Computed values

Formula & Space group & Method & Lowest ω$_{opt}$(Γ) (< 0 if imaginary) [cm^-1] \\
\hline
ordered In$_{0.75}$Al$_{0.25}$B$_2$ & P6/mmm & GGA-PBEsol & -56.20 \\